With rev-vdW-DF2, we obtain for Ru in place of one Al atom in the top plane of the Al/Ru-terminated RuAl(110) surface a height h of Ru above the top atoms of the bare surface of -0.02 Å, a distance of Ru from the ideal lattice position of 0.02 Å, a nearest Ru–Ru distance for the Ru atom of 2.55 Å, a shortest d(Ru–Al) of 2.97 Å, a Bader charge on Ru of -0.12 e and a maximum host-atom displacement Δr_max of 0.10 Å.